GGA-PBEsol gives Ga substituting for Au (next to 8 Au and 6 Mg) in Mg2Au4Sn (C2/m) (1 in 24) (remark: doubtful) a substitution energy of -0.3 eV.
optB88-vdW gives a Ca-for-Bi substitution in rhombohedral GeBi2Te4 (R-3m, #166) (substitution level 1/8) (remark: doubtful: it includes the strain energy of another functional's geometry) a substitution energy of -2.3 eV.
r²SCAN gives an Al-for-Mg substitution in tetragonal Ga2NbMg (P4/mmm, #123) (substitution level 1/8) a substitution energy of -0.1 eV.
HSE predicts that Te substituting for Cu (site 2 of 2) in Cu3PSe4 (Pmn21) (1 in 12) (remark: doubtful: it includes the strain energy of another functional's geometry) has a substitution energy of 2.7 eV.
GGA-PBEsol gives an Au-for-Si substitution (site 2 of 2) in 4H-carborundum (P6_3mc, #186) (substitution level 1/16) a substitution energy of 5.8 eV.
r2SCAN+D3(BJ)-ATM predicts that Ge substituting for O (5-fold site) in YAlO3 (Pnma) (1 in 24) (remark: doubtful: it includes the strain energy of another functional's geometry) has a substitution energy of 13.2 eV.
MACE-MPA-0+D3(BJ) (machine-learned potential) predicts that a Sb-for-Cd substitution in tetragonal CdCuAgSiS4 (I-4, #82) (substitution level 1/4) has a substitution energy of 1.8 eV.
MS0 predicts that a Cl-for-O substitution (site 3 of 4) in monoclinic ordered CuIn0.75Ga0.25O2 (P2/m, #10) (substitution level 1/16) (remark: doubtful: it includes the strain energy of another functional's geometry) has a substitution energy of 3.4 eV.
GGA-PBEsol gives an I-for-Se substitution (site 4 of 4) in monoclinic ordered Sn0.25Ge0.75Se2 (C2, #5) (substitution level 1/24) a substitution energy of 0.6 eV.
LDA predicts that a Br-for-P substitution in chalcopyrite cadmium silicon diphosphide (substitution level 1/16) (remark: doubtful: it includes the strain energy of another functional's geometry) has a substitution energy of 1.1 eV.
r²SCAN gives Sn substituting for Sb in Sc2AsSb (R-3m) (1 in 7) a substitution energy of 1.3 eV.
r2SCAN+rVV10+SOC predicts that a Se-for-S substitution (next to 4 Sc) in tetragonal AgSc5S8 (I-4m2, #119) (substitution level 1/16) has a substitution energy of 0.5 eV.
r2SCAN+rVV10 gives Cd substituting for Ge in Hf2Ge (I4/mcm) (1 in 8) a substitution energy of 2.9 eV.
HSE gives Se substituting for Te in Sc6CrTe2 (P-62m) (1 in 6) a substitution energy of -0.4 eV.
OFR2 gives a Si-for-As substitution in trigonal Al4N2PAs (P3m1, #156) (substitution level 1/4) (remark: doubtful: it includes the strain energy of another functional's geometry) a substitution energy of 1.3 eV.
r²SCAN gives an As-for-O substitution (site 1 of 4) in orthorhombic VTaO5 (Pnma, #62) (substitution level 1/20) a substitution energy of 6.7 eV.
LDA predicts that a Br-for-S substitution in monoclinic ZnAuRbS2 (C2/m, #12) (substitution level 1/12) (remark: doubtful: it includes the strain energy of another functional's geometry) has a substitution energy of 1.2 eV.
MACE-MPA-0 (machine-learned potential) predicts that a Ta-for-Nb substitution (site 1 of 5) in tetragonal SnZnNb14 (P4/mmm, #123) (substitution level 1/28) has a substitution energy of 0.1 eV.
GGA-PBEsol gives a Zr-for-Cu substitution in tetragonal Cu2BaO2 (I4_1/amd, #141) (substitution level 1/12) a substitution energy of 0.1 eV.
r²SCAN gives a Zn-for-Ag substitution (site 1 of 3) in monoclinic Ag9Mg2Sr (C2/m, #12) (substitution level 1/27) a substitution energy of -0.3 eV.
HSE predicts that Ir substituting for Ru in TaRuP (Pnma) (1 in 8) has a substitution energy of 0.3 eV.
HSE gives a vanadium-for-Te substitution in a sheet of Te2SeO7 (substitution level 1/8) a substitution energy of -4.3 eV.
r²SCAN gives a F-for-S substitution (next to 2 Hf) in orthorhombic HfSr2S4 (Pbam, #55) (substitution level 1/16) a substitution energy of -1.0 eV.
SevenNet-l3i5 (machine-learned potential) predicts that a Ni-for-Ir substitution in monoclinic IrP2 (iridium diphosphide) (P2_1/c, #14) (substitution level 1/12) has a substitution energy of 1.1 eV.